Simulation summary

hybrid DFT (HSE06) predicts that a Mg substitutional on Sn in rutile SnO2 (charge +1, spin 3/2, about Cs symmetry, nucleus: Sn with 6 O at 2.02 to 2.08 Å, 3.61 Å from the atom with the most spin, mean of 2 alike) (remark: a lower, rearranged state exists; the ground state is unsure; the isotropic part lacks core polarization) has an isotropic ¹¹⁹Sn hyperfine coupling a of 7.33 MHz and an axial ¹¹⁹Sn hyperfine coupling b (A∥ = a + 2b) of -0.44 MHz.